Simulation summary

CdLuAlSe3Te (space group P1) | optB86b-vdW | theoretical smallest direct gap: 1.792 eV
ordered In0.25Ga0.75P0.75Sb0.25 (space group R3m) | HSE06 | density of states within about 0.2 eV of the Fermi level: 0.062 states/eV per atom
Fr2LuAgI3Br3 (space group Fmm2) | r2SCAN+SOC (remark: doubtful) | hole mass (harmonic mean over directions): 0.628 m_e
LaAg2Al2 (space group I4/mmm), under 3 GPa | PET-OMAD-S (machine-learned potential) (remark: doubtful: it relaxed to a cell whose proportions differ from the given one's by over 8%; without LO-TO splitting) | highest zone-center phonon: 356 cm-1